First-principles data

## GeMoS₈Y₂ (I4̄m2)
B3LYP results
calculated band gap: 1.94 eV

## Pb₂SSe, nanosheet
HSE03 results
calculated band gap: 1.66 eV

## As₄Ga₅P (I4̄), +1.5% biaxial strain parallel to (001), zero out-of-plane strain
PBE0 results
calculated band gap: 1.62 eV
experimental value: GaP0.2As0.8 (alloy, F-43m): band gap 1.67 eV (polycrystal, 1e+17 carriers per cm³, 300 K, direct, electroreflectance)

## beta-Ge₃N₄ (P6₃/m), +2% biaxial strain parallel to (0001)
PBEsol results
calculated band gap: 1.33 eV

## Ga₃InS₂Se₂ (P3m1)
PBE0@PBE results
calculated band gap: 2.39 eV

## Al₂As₃In (Cm)
HSE06@PBE results
calculated band gap: 1.83 eV

## half-Heusler BiLuPt
LDA (VWN) results
calculated band gap: 0.00 eV

## Li3La (Fm-3m)
PBEsol+SOC results
calculated band gap: 0.00 eV

## Na6Se2O8FCl (Fm-3m)
HSE06 results
calculated band gap: 5.83 eV

## NbO₆ScSr₂ (I4/m), +1.5% uniaxial strain parallel to [100]
LAK results
calculated band gap: 3.51 eV

## GdGe₂Y (Amm2), +1% biaxial strain parallel to (100), zero out-of-plane strain
PBEsol results
calculated band gap: 0.00 eV

## BaO₆SnZr₂ (P4/mmm)
LDA results
calculated band gap: 3.08 eV